Simulation summary

PET-OMat-S (machine-learned potential) run on NbS2, sheet finished: mean in-plane Young's modulus of the sheet = 72.99 N/m